Zn diffusion in fcc Rh (bulk) by RPBE (remark: the same calculation in r2SCAN missed its lab check) => Q = E_f + Em (E_f = 0 if no defect must form) 3.24 eV